Simulation summary

When VHf$_{2}$S$_{3}$Se$_{3}$ (P3m1) (on the lattice of Hf2SnS3Se3) is calculated with rVV10 (remark: without LO-TO splitting), the top optical phonon is 288 cm⁻¹.

When CdSiSb$_{2}$ (I-42d) is calculated with PET-OMat-S (machine-learned potential) (remark: without LO-TO splitting), the top optical phonon is 316 cm⁻¹.

When Ga$_{2}$Ni$_{2}$RuCuTa$_{2}$ (C222) (on the lattice of V2CuRuNi2Ga2) is calculated with DFT (PBEsol) (remark: without LO-TO splitting), the top optical phonon is 307 cm⁻¹.

When PdRuHf$_{2}$ (P4/mmm) is calculated with DFT (PBEsol) (remark: without LO-TO splitting), the top optical phonon is 177 cm⁻¹.